Calculated properties

crystal & symmetry & theory & remark & formation energy [eV per atom] \\
\hline
HfNb3N4 & I4/mmm & r²SCAN+D3(BJ) & - & -1.4 \\
CsRbGeBr$_4$ & I4mm & DFT-LDA & doubtful: it includes the strain energy of another functional's geometry & -1.5 \\
Ba$_4$AsBiO & I4mm & HSE & doubtful: it includes the strain energy of another functional's geometry & -1.6 \\
CaMg2Pt2 & I4/mmm & r²SCAN & - & -0.8 \\